DFT results

Mg₂Ni₃P in R3̄m, No. 166, (011̄2)-oriented surface, no spin by DFT-r2SCAN => surface energy γ 1.5 J/m2
Pb5Bi2S8 in Cmcm, (111) surface by DFT-r2SCAN => surface energy γ 0.3 J/m2
In₂V₂O₇ in C2/m, No. 12, (111)-oriented surface by r2SCAN+U+rVV10 => surface energy γ 1.2 J/m2
NaZn₂F₅ in Cmcm, No. 63, (110)-oriented surface by r2SCAN+rVV10 => surface energy γ 0.6 J/m2
AlCl₃ in C2/m, No. 12, (112̄)-oriented surface by r2SCAN+rVV10 => surface energy γ 0.2 J/m2
MgPd₂Au in I4/mmm, No. 139, (114)-oriented surface by DFT-r2SCAN => surface energy γ 1.3 J/m2
BaHf₇RuO₁₆ in P1, No. 1, (001)-oriented surface by DFT-r2SCAN (remark: may be polar) => surface energy γ 1.2 J/m2
La₆Pt₂N in P2₁/c, No. 14, (011)-oriented surface by DFT-r2SCAN => surface energy γ 0.9 J/m2
VNi4Ge in C2/m, (001) surface by DFT-r2SCAN => surface energy γ 1.9 J/m2
zircon-type SmVO₄, (310)-oriented surface by DFT-r2SCAN => surface energy γ 0.8 J/m2
ZnAl₂Te₄ in I4̄2m, No. 121, (103)-oriented surface by r2SCAN+rVV10 => surface energy γ 0.5 J/m2
Cu₂GeTe₂S in Cc, No. 9, (110)-oriented surface by r2SCAN+rVV10 => surface energy γ 0.5 J/m2